First-principles data

HSE06 ΔSCF on r2SCAN+rVV10 geometries run on hydroxylated α-Al2O3(1-102) surface with 4.1 terminal and 4.1 bridging OH groups per nm², surface Al atom (bonded to 6 O; 1.6 Å below the adsorbate-free surface's top heavy atom) beside reacted H2S (split into SH (on Al) and H (on O)), θ = 0.82 nm⁻² (remark: its lab check passed, but had no case like this; its calibration, in a metal, may not carry over; other products may be lower) finished: Al 2p3/2 BE (vs. E_vac of the adsorbate-free surface, one-point calibration to experiment) = 79.18 eV
RPBE ΔSCF on r2SCAN+rVV10 geometries run on bare NiSi(010), in the setting Pnma, whose b is the shortest axis, Al atom (bonded to C and 2 Cl, and to Si of the surface) of intact adsorbed AlMeCl2, coverage 0.89 per nm² (remark: its lab check passed, but had no case like this; the thin slab distorts; the surface is metastable, as it has a lower form; its calibration, in a metal, may not carry over; at best metastable, as a reacted form is lower) finished: BE(Al 2p3/2) relative to the Fermi edge with single-line experimental calibration = 73.51 eV
RPBE ΔSCF on r2SCAN+rVV10 geometries run on bare Al(111), surface Al atom (bonded to 8 Al, and to O of the adsorbate; 0.2 Å above the adsorbate-free surface's top heavy atom; one of 2 alike) beside intact adsorbed RuO4, coverage 0.91 per nm² (remark: its lab check passed, but had no case like this; at best metastable, as a reacted form is lower) finished: BE(Al 2p3/2) relative to the Fermi edge with single-line experimental calibration = 72.74 eV, XPS chemical shift of Al 2p3/2 from the substrate component = 0.09 eV
PBEsol ΔSCF on r2SCAN+rVV10 geometries run on AlN(0001) with 3/4 ML of F (1 ML = one per top-layer Al atom), surface Al atom (bonded to F and 3 N; 1.7 Å below the adsorbate-free surface's top heavy atom; one of 2 alike) beside reacted HBr (split into Br (on Al) and H (on F)), θ = 1.00 nm⁻² (remark: its lab check passed, but had no case like this; the slab has an unscreened polarization field; the slab's own field lowers the top's lines by roughly 0.55 eV against the substrate's; its calibration, in a metal, may not carry over; other products may be lower) finished: Al 2p3/2 BE (vs. E_vac of the adsorbate-free surface, one-point calibration to experiment) = 79.61 eV